First-principles data

- Ti2TaNbC3 (space group P21/m), 2 + 2 superlattice: DFT (PBEsol) volume 11.7 Å³/atom